Calculated properties

crystal  symmetry  case  functional  remark  hole effective mass (harmonic mean over directions) [m_0]
PbCd4S4Se  I-4m2  -3% biaxial strain in the (100) plane  LDA  doubtful  1.559